Simulation summary

Compound, System, Functional, Remark, Result
hydroxylated (101) face of α-cristobalite SiO2 with 4.9 OH nm⁻² present as single silanols, "band of the O-H stretch of OH bonded to Ru and Si (one mode per cell) at the reacting site after the step O-H* + RuCp2 → O-Ru(C5H5)* + CpH, in-plane cell area of 1.6 nm²", rev-vdW-DF2, such values missed their lab check in r2SCAN+rVV10; the product may have lower forms, vibrational frequency in the harmonic approximation 3664 1/cm
bare silicon (001) surface with a 2×1 reconstruction, "band of the bend of GeH bonded to Ge and two Si (2 modes per cell) at the reacting site after the step SiH2Cl2(g) → SiHCl2* + H* (at the two atoms of one dimer (bare Ge and bare Ge)), in-plane cell area of 2.4 nm²", PBEsol, the product may have lower forms, intensity-weighted mean harmonic frequency 533 1/cm